DFT results

## beta-brass (CuZn), Hf$_{\mathrm{Zn}}$ defect, sublattice concentration 1/16
WC results
remark: doubtful: it includes the strain energy of another functional's geometry
energy of substitution: 0.91 eV

## tetragonal Cs$_2$IBr (I4/mmm, no. 139), Se$_{\mathrm{Br}}$ defect, doped at 1 in 8, biaxially strained by -0.8% in the (001) plane
GGA-PBEsol results
energy of substitution: 3.04 eV